With DFT-LDA, we obtain for antipolar o-ZrO2 (Pbca) with 6.25% La cation substitution compensated by 1.56% vacancies on the O sublattice (clamped to the polar phase's (001) plane at +2% biaxial strain, in its own lowest orientation, one quasi-random Zr30La2O63 cell) (remark: not checked against measurements) a ΔE vs. polar Pca21 film of -17.1 meV per formula unit.
Calculations on a neutral Tc atom interacting with a neutral Os atom in vacuum (lowest electronic state found, head-on collision, by centre-of-mass energy) with scalar-relativistic CCSD(T) (remark: not checked against measurements; lacks spin-orbit coupling, which matters here) yield a r_min(E = 10 eV) of 1.535 Å and a r_min(E = 30 eV) of 1.377 Å.
With r2SCAN+rVV10 on rescaled rev-vdW-DF2 geometries, we obtain for substitutional Sc at a top-layer Si site of the Si-terminated NiSi2(111) surface (remark: the same calculation in rev-vdW-DF2 missed its lab check on pure metals) an energy to replace one silicon atom with scandium using the elemental solids as reservoirs of -1.00 eV and a ΔE_seg (this site minus the equivalent site at 4.6 Å depth) of -0.58 eV.
With r2SCAN meta-GGA, we obtain for N on C's site at the Si core of the Frank partial of vacancy type in SiC in P63mc (4H polytype, Burgers vector 1/4[0001], line along ⟨11-20⟩, fault plane (0001), lowest core structure found, one defect per 12.3 Å of line) (remark: not checked against measurements) a core-site defect level (+1/0) above bulk Ev of 1.33 eV.
Calculations on a C atom (bonded to 1 N at 1.43 Å and 3 C at 1.64 to 1.69 Å; bonded to the added N; 0.9 Å into the 4H-SiC from the interface at the Si face (0001) of 4H-SiC) at a regular C-C bond with added NH (charge 0; 0.1 Å into the 4H-SiC from the interface at the Si face (0001) of 4H-SiC) in a stack of model 4 of the polar SiO2/4H-SiC interfaces with HSE06 hybrid DFT (remark: one small model of the interface; a bond of the stack has broken; the named bond stays whole, and another breaks) yield an IAO partial charge on C in the ground state of 0.20 e.
With HSE06 hybrid DFT, we obtain for an N vacancy with added F near the interface of Al2O3 on GaN(0001) (6.2 Å into the GaN from interface 2, the N face, (000-1), of GaN against Al2O3) (remark: one site in one model; not checked against measurements) an Eb(F) at constant q = +2 (vs. free F atom, Eb > 0 means bound) of 6.21 eV, an Eb(F) at constant q = +1 (vs. free F atom, Eb > 0 means bound) of 3.71 eV, an Eb(F) at constant q = 0 (vs. free F atom, Eb > 0 means bound) of 4.32 eV, a binding energy with respect to free atomic fluorine (positive if favorable) for a Fermi level at the GaN valence band edge of 5.78 eV, a binding energy relative to an isolated F atom with the Fermi level at midgap of GaN (positive = bound) of 4.96 eV and a BE w.r.t. free F atom (positive = bound, EF at GaN CB edge) of 4.22 eV.
Calculations on an N vacancy near the interface of Si3N4 on Si(111) (4.5 Å into the amorphous Si3N4 from interface 1, at a site bonded to 3 Si) with HISS (remark: one site in one model; one charge is only metastable; the same calculation in HSE06 missed its lab check) yield an ε(0/-1) − E_VBM, Si of -0.37 eV.
With r2SCAN ΔSCF, we obtain for Al on Y's site next to a vacancy of O in cubic Y2O3 in Ia-3 (charge -2, on the Y site with 6 O at 2.25 to 2.33 Å, atom: Al with 2 O at 1.83 Å, part of the defect) (remark: such values missed their lab check, which had only other elements) an Al 2p core-level shift with respect to Al_Y in the 0 charge state of -2.59 eV, an initial-state component of the Al 2p XPS chemical shift, referenced to aluminum substituting for yttrium in the 0 charge state of -1.47 eV and a final-state component of the Al 2p CLS (vs. Al_Y with q = 0) of -1.12 eV.